crystal & space group & system & theory & remark & result \\
\hline
anatase TiO2 with 2 La for Ti and 1 W for Ti in 8 formula units & - & lowest arrangement found, stress-free, space group P1 & r2SCAN+rVV10 & not checked against measurements; the anatase cell is probably only metastable; the anatase cell is partly reconstructed; another form of the cell is lower in this method & largest displacement of W from its ideal site 0.15 Å \\
α-cristobalite SiO2(101) at a hydroxyl coverage of 4.9 nm⁻² (one OH per silanol Si) & - & reaction O-SiF3* + H2O → O-SiF2(OH)* + HF (co-reactant's ligand exchange; following O-H* + SiF4 → O-SiF3* + HF; the grafted Si is bonded to one O of the surface), 1.63 nm² cell & RPBE//r2SCAN+rVV10 & not checked against measurements & adsorption energy before reaction (negative if bound) -0.40 eV; reaction energy (from the separated reactants to the separated products) 0.30 eV; reaction energy (from the separated reactants to the separated products, at the best site found) 0.21 eV; reaction energy (from the separated reactants to the adsorbed products, before desorption) -0.04 eV; desorption energy of the gaseous product 0.34 eV \\
H-covered GaP(001)-2×2 & - & reaction Zn(C2H5)2(g) + H* → ZnC2H5* + C2H6(g) (exchange with a surface group; the molecule's C atom bonds to the surface group's H atom, and the rest of the molecule stays on the surface) at a surface P atom, one H on each dimer, 1.18 nm² cell & rev-vdW-DF2//r2SCAN+rVV10 & not checked against measurements & activation barrier (from the adsorbed state) 0.83 eV; transition-state energy (relative to the separated reactants) 0.27 eV; reverse barrier (from the adsorbed products) 1.70 eV; overall barrier (largest rise from any state to a later one, desorption included) 0.83 eV \\
pristine Mo(110) slab & - & band of the symmetric stretch of H bonded to Mo and Si (mixed with the antisymmetric stretch of H bonded to Mo and Si; 2 modes per cell) at the reacting site before the step SiH2Cl* → SiH2* + Cl* (earlier: SiH2Cl2 dissociates at its bond to Cl), 1.1 nm² cell & r2SCAN+rVV10 & not checked against measurements & infrared intensity (per cell, field normal to the surface) 35 km/mol \\
h-BN & P63/mmc & B-site Al adjacent to B-site Be, at the measured lattice, charge 0, spin 1/2, about C1 symmetry, nucleus: N with 3 B at 1.43 to 1.47 Å, 2.4 Å from the atom with the most spin & r2SCAN on HSE06 geometries & in a test radical the isotropic part was over 25% off the all-electron value & isotropic ¹⁴N hyperfine coupling a 5.71 MHz; axial ¹⁴N hyperfine coupling b (A∥ = a + 2b) 2.76 MHz \\
rutile SnO2 & P42/mnm & Ga on Sn's site, charge +1, no free-carrier scattering, 1e20 defects/cm³, 300 K, relaxation-time approximation & HSE06 (partly with r2SCAN force constants) + T-matrix and Boltzmann transport & the same calculation in r2SCAN missed its lab check on dopants that give free carriers; the defect's scattering is probably a little low & phonon frequency (below which 50% of the heat is carried) 2.5 THz; phonon mean free path (below which 50% of the heat is carried) 61 nm \\
amorphous In-Ga-O with In:Ga = 2:1 & - & In atom (neighbours O at 2.14, 2.14, 2.19, 2.20 and 2.39 Å; H at 1.78 Å; nearest metal In at 2.97 Å; 1.78 Å from the defect) at interstitial H (charge -1; as H on metal; nearest metals In at 1.8 Å, In at 1.9 Å, In at 2.9 Å, In at 3.0 Å and Ga at 3.7 Å) & HSE06 ΔSCF on r2SCAN geometries & not checked against measurements; a learned potential made the glass; usually not the lowest form at this charge; without the cell's charged background, about 0.2 eV higher per unit of positive charge & core-level In 3d binding-energy shift (relative to its element's mean in the defect-free film) -0.40 eV \\
β-Ga2O3 (C2/m) with V on 8.33% of the Ga sites (3.2×10²¹ cm⁻³) & - & periodic array of neutral dopants, site beside 6 O, at the undoped r2SCAN lattice, no spin-orbit coupling & LAK on r2SCAN geometries & not checked against measurements & band velocity relative to the undoped band's (corrected for the array's band folding, conduction band, at the level that one electron per dopant would reach) 0.81; spectral weight kept by the unfolded band (conduction band, at the level that one electron per dopant would reach) 79 %; share of the band on V (conduction band, at the level that one electron per dopant would reach) 14 %; share of the band on the replaced atom before doping (conduction band, at the level that one electron per dopant would reach) 4.0 % \\
amorphous In-Ga-O with In:Ga = 1:2 & - & Ga atom (bonded to 4 O; to 5 O without the defect; 2.89 Å from the defect) at an O vacancy holding one H (charge +1; as H on metal; the missing O was bonded to 3 Ga; nearest metals Ga at 1.6 Å, Ga at 2.8 Å, Ga at 2.9 Å, In at 3.1 Å and Ga at 3.5 Å) & HSE06 on r2SCAN geometries & such values missed their lab check; a learned potential made the glass; the sign means little, as η is near 1 & quadrupole coupling C_Q of ⁷¹Ga -27.1 MHz \\
amorphous In-Ga oxide (In:Ga = 3:1) & - & O atom (bonded to 2 In and 2 Ga; 2.58 Å from the defect) at an O vacancy (charge 0; the missing O was bonded to 3 In and 1 Ga; nearest metals In at 1.8 Å, In at 2.0 Å, Ga at 2.1 Å, In at 2.7 Å and Ga at 3.7 Å) & r2SCAN & not checked against measurements; a learned potential made the glass; it may ionize in a larger cell; with the core hole its sign may differ & initial-state O 1s binding-energy shift (relative to its element's mean in the defect-free film) 0.50 eV; initial-state O 1s binding-energy shift (relative to the same atom without the defect) 0.30 eV \\
β-phase ZrF4(100) with a single added ZrF4 unit & - & reaction Zr(DME)* + 4 F* → ZrF4(DME)(g) (DME = 1,2-dimethoxyethane) at the added Zr atom (originally bonded to 6 F), 1.54 nm² cell & HSE06-D3(BJ)//r2SCAN+rVV10 & not checked against measurements & desorption energy of the etch product 2.56 eV \\
diamond cubic Si & - & substitutional Au adjacent to substitutional B, net spin 2 μB at charge 0 and 3 μB at charge -1 & DD-r2SCAN & the spin is unsure; the pair isn't bound at some charges; from an extrapolated curve; such barriers missed their lab check, and real ones can be far lower & classical capture barrier from the configuration-coordinate curves (hole capture at charge -1) 0.72 eV \\
gas-phase protolytic ligand exchange between AlH(CH3)2 and (CH3)3CNH2 forming Al((CH3)3CNH)(CH3)2 and H2 & - & - & transition-state theory with Eckart tunneling on ωB97M-V//ωB97X-D3(BJ) & this method missed its lab check on rates & log10 of the rate constant in cm³ molecule⁻¹ s⁻¹ (100 °C, high-pressure limit) -15.9; log10 of the rate constant in cm³ molecule⁻¹ s⁻¹ (200 °C, high-pressure limit) -15.7; log10 of the rate constant in cm³ molecule⁻¹ s⁻¹ (300 °C, high-pressure limit) -15.6; log10 of the rate constant in cm³ molecule⁻¹ s⁻¹ (400 °C, high-pressure limit) -15.5 \\
pristine cobalt (0001) substrate & - & Cl atom (bonded to 3 Co of the surface) of the adsorbed product of the step TaCl5 → TaCl4* + Cl*, coverage 1.19 per nm² & r2SCAN+rVV10 & the product may have lower forms & shortest bond length Cl-Co (to the surface) 2.34 Å; longest bond length Cl-Co (to the surface) 2.38 Å; height above the adsorbate-free surface's top heavy atom 1.9 Å \\
the aqueous cleavage of the Si-O bond of Si(OH)2F-OSiH3 (a cluster model of SiO2) by H3PO4 with H3O⁺ & - & 3 further explicit waters, etchant at 1 mol/L, its parts already together, associative path & PBE0-D3(BJ)/SMD//B3LYP-D4 & this method missed its lab check; in ωB97M-V/SMD it lies below a neighboring minimum, so is no barrier from that side & Gibbs energy of the second transition state relative to the separated reactants (2 H transfers, 25 °C) 59.2 kJ/mol; Gibbs energy of the third transition state relative to the separated reactants (Si-O breaks, 25 °C) 67.8 kJ/mol \\
amorphous Si3N4 with 4.3 F and 4.3 NH per nm² & - & etch step (*N)2(*NH)SiF + HCl(g) → (*N)(*NH)SiClF + *NH (HCl breaking the Si-N back bond (to *N)), at the Si that starts bonded to F at 1.59, N at 1.69, N at 1.80 and N at 1.84 Å, whose 1.80 Å bond breaks, 1.16 nm² cell & HSE06-D3(BJ)//r2SCAN+rVV10 & one patch of a glass that a learned potential made; one site of one small amorphous model; the surface is metastable, as it has a lower form & calculated gap of the thin slab with its surface states (before the step) 4.96 eV; highest occupied level of the slab (before the step, relative to vacuum) -6.93 eV; lowest unoccupied level of the slab (before the step, relative to vacuum) -1.96 eV; calculated gap of the thin slab with its surface states (at the transition state) 4.94 eV \\
HCOOH on EtCp-precovered Rh(211) (1.7 EtCp/nm²) & - & 1.78 nm² cell & r2SCAN+rVV10//rev-vdW-DF2 & the same calculation in rev-vdW-DF2 missed its lab check on clean surfaces; the slab's lower magnetic state isn't used; the clean surface's cell may differ in width & change in adsorption energy from the clean surface (positive if weaker) 0.00 eV \\
clean m-HfO2(001) & - & surface Hf atom (bonded to 6 O; 0.9 Å below the adsorbate-free surface's top heavy atom) beside reacted SiH3(NiPr2) (split into C6H16NSi (on Hf and O) and H (on Hf)), coverage 0.95 per nm² & HSE06 ΔSCF on r2SCAN+rVV10 geometries & its lab check passed, but had no case like this; the surface is metastable, as it has a lower form; its calibration, in a metal, may not carry over; other products may be lower; less sure for a transition metal in a compound & core-level Hf 4f7/2 binding energy (from the vacuum level of the adsorbate-free surface, calibrated to one measured line) 22.06 eV \\
the reaction MoBr4* → MoBr3* + Br* on Si-terminated Mo3Si(110) precovered with 3.7 N(CH3)2 per nm² & - & 1.35 nm² cell & rev-vdW-DF2 & this method missed its lab check on clean surfaces' barriers; the layer rearranges into a higher form than its reference, and a lower one may exist; the search may have missed a lower arrangement of the layer; any barrier to entering the layer is left out & energy of the transition state relative to the gas-phase reactant -2.02 eV \\
rutile (TiO2) & - & Ti-site Rh, net spin 3 μB at charge +2 and 2 μB at charge +1 & HISS & depends on the cell's size & mass-weighted displacement ΔQ between the charge states (+2/+1) 4.18 amu^½ Å; largest displacement of an atom between the charge states (+2/+1) 0.20 Å \\
aqueous oxidation of the Si-Ge bond of SiH2-Ge on an edge of a ten-atom cage cut from silicon and capped with H, as on a (100) face, with Si elsewhere (a cluster model of SiGe) by H2O2 & - & 3 further explicit waters, etchant at 1 mol/L, multistep oxidation & ωB97M-V/C-PCM//B3LYP-D4 & this method missed its lab check; the change with temperature is unreliable; ωB97M-V's barriers for Ge and SiGe are far above those from measured etch rates & log10 of the Eyring rate per bond in s⁻¹ (80 °C, 1 mol/L of etchant) -7.5 \\
pristine (111) facet of Pt & - & ordered monolayer of the phosphonic acid C12H27O3P (R-PO(OH)2 → RPO3* + H2, R = dodecyl) & optB88-vdW on rev-vdW-DF2 geometries & this kind of calculation missed its lab check & packing density with the lowest energy per molecule (out of 3.75, 4.28 and 5) 4.28 molecules/nm² \\
Se-site Si in free-standing 1T-HfSe2 single layer & - & - & rev-vdW-DF2 & not checked against measurements & formation energy when neutral (from diamond-structure Si and solid Se) 4.10 eV \\
wurtzite AlN & P63mc & K on Al's site, charge -1, spin 1/2, about Cs symmetry, nucleus: N with 3 Al at 1.88 to 1.91 Å and 1 K at 2.29 Å, with the most spin & r2SCAN on HSE06 geometries & in a test radical the isotropic part was over 25% off the all-electron value & isotropic ¹⁴N hyperfine coupling a 45.2 MHz; axial ¹⁴N hyperfine coupling b (A∥ = a + 2b) 36.3 MHz \\